Computed values

HSE gives C on N's site in amorphous Si2N2O (remark: this method missed its lab check in oxides; a learned potential made the glass) a standard deviation over sites of the vertical level above valence band (charge +2 to +1) of 1.55 eV, a standard deviation over sites of the vertical level above valence band (charge 0 to -1) of 0.66 eV and a standard deviation over sites of the vertical level above valence band (charge -1 to 0) of 0.65 eV.
HSE predicts that a substitutional chlorine impurity at the nitrogen site (Cl_N) in a-O-Si-N (36.4 at.% Si and 18.2 at.% N, balance O) (remark: this method missed its lab check in oxides; a learned potential made the glass; HSE06 spreads holes too much in silica) has a standard deviation over sites of the vertical level above valence band (charge -1 to 0) of 1.14 eV.
HSE gives Se on O's site in amorphous Hf2Si2O5N2 (remark: this method missed its lab check in oxides; a learned potential made the glass; only 3 of 6 sites gave a value) a standard deviation over sites of the vertical level above valence band (charge -1 to 0) of 0.40 eV.
HSE predicts that a substitutional chromium impurity at the aluminum site (Cr_Al) in a-O-Zr-Al (18.2 at.% Zr and 18.2 at.% Al, balance O) (remark: this method missed its lab check; a learned potential made the glass) has a standard deviation over sites of the vertical level above valence band (charge +2 to +1) of 0.22 eV, a standard deviation over sites of the vertical level above valence band (charge +1 to 0) of 0.39 eV, a standard deviation over sites of the vertical level above valence band (charge 0 to +1) of 0.36 eV, a standard deviation over sites of the vertical level above valence band (charge 0 to -1) of 0.38 eV and a standard deviation over sites of the vertical level above valence band (charge -1 to 0) of 0.36 eV.
HSE gives a cobalt interstitial defect (Co_i) in a-O-Zn-Sn (20 at.% Zn and 20 at.% Sn, balance O) (remark: this method missed its lab check; a learned potential made the glass) a standard deviation over sites of the vertical level above valence band (charge +4 to +3) of 0.26 eV and a standard deviation over sites of the vertical level above valence band (charge +3 to +2) of 0.22 eV.
HSE predicts that a substitutional copper impurity at the silicon site (Cu_Si) in a-SiN (atomic ratio Si:N = 42.9:57.1) (remark: this method missed its lab check in oxides; a learned potential made the glass) has a standard deviation over sites of the vertical level above valence band (charge -2 to -1) of 0.09 eV.
HSE predicts that a cobalt interstitial defect (Co_i) in a-O-La (40 at.% La, balance O) (remark: this method missed its lab check; a learned potential made the glass) has a standard deviation over sites of the vertical level above valence band (charge +4 to +3) of 0.24 eV.
HSE gives a substitutional chromium impurity at the magnesium site (Cr_Mg) in a-O-Al-Mg (28.6 at.% Al and 14.3 at.% Mg, balance O) (remark: this method missed its lab check; a learned potential made the glass; often inside a band) a standard deviation over sites of the vertical level above valence band (charge +1 to +2) of 0.29 eV.
HSE predicts that a substitutional chromium impurity at the aluminum site (Cr_Al) in a-O-Al-Hf (25 at.% Al and 12.5 at.% Hf, balance O) (remark: this method missed its lab check; a learned potential made the glass) has a standard deviation over sites of the vertical level above valence band (charge +3 to +2) of 0.28 eV.
HSE predicts that interstitial C in amorphous TiO2 (remark: this method missed its lab check; a learned potential made the glass; only 2 of 6 sites gave a value) has a standard deviation over sites of the vertical level above valence band (charge -2 to -1) of 0.35 eV.
HSE predicts that a substitutional nickel impurity at the tantalum site (Ni_Ta) in a-O-Ta (28.6 at.% Ta, balance O) (remark: this method missed its lab check; a learned potential made the glass; only 3 of 6 sites gave a value) has a standard deviation over sites of the vertical level above valence band (charge -4 to -3) of 0.68 eV.
HSE predicts that Mn on W's site in amorphous WO3 (remark: this method missed its lab check; a learned potential made the glass; only 2 of 6 sites gave a value) has a standard deviation over sites of the vertical level above valence band (charge -3 to -4) of 0.08 eV.
HSE predicts that a substitutional copper impurity at the aluminum site (Cu_Al) in a-Al-N (50 at.% N, balance Al) (remark: this method missed its lab check in oxides; a learned potential made the glass; only 3 of 6 sites gave a value) has a standard deviation over sites of the vertical level above valence band (charge -1 to 0) of 0.24 eV.